First-principles data

compound; space group; system; theory; remark; result
reaction Ru(PhEt)(chd)* → Ru(chd)* + PhEt* on Ru(0001) precovered with 10.1 H per nm²; -; 1.59 nm² cell, PhEt: ethylbenzene, chd: 1,3-cyclohexadiene; RPBE//rev-vdW-DF2; "the search may have missed a lower arrangement of the layer; the path may rise further; any barrier to entering the layer is left out; only an estimate, as no saddle converged"; transition-state energy referenced to the vapor-phase reactant 2.28 eV
dissociation of As2H4 into AsH2AsH and H in the gas phase; -; parent molecule: diarsane; PBE0-D3(BJ)//ωB97X-D3(BJ); not checked against measurements; 0 K bond dissociation energy 2.95 eV
HfGeTe; P4/nmm; r2SCAN structure; LAK; -; "resistivity–mean free path product for transport along a, constant-λ approximation 20.9 ×10⁻¹⁶ Ω m²; c-axis ρ₀λ figure of merit in the constant-mean-free-path approximation 260 ×10⁻¹⁶ Ω m²; ρλ product (constant mean free path, from the direction-averaged conductivity) 30.1 ×10⁻¹⁶ Ω m²"
metal-insulator-metal stack (amorphous Ta2O5, TiN(001) electrodes, O excess of 5.2 atoms/nm²); -; model's 39 Ti atoms bonded to six N in the electrode in a stack; PBEsol on r2SCAN geometries; "atoms' shifts narrowly missed their lab check; one small model of the interface"; "avg. Ti 2p ΔBE (initial state, vs. electrode-interior avg.) 0.08 eV; lowest titanium 2p core-level binding-energy shift (initial state) from the average over the interior of the electrode -0.02 eV; Ti 2p ΔBE (initial state, max) vs. the electrode-interior average 0.20 eV"